Computed values

With PET-OMAD-S (machine-learned potential), we obtain for the (0001) surface of Ir2Pt (P-3m1) (13.4 Å film) a γ_surf of 2.9 J m-2.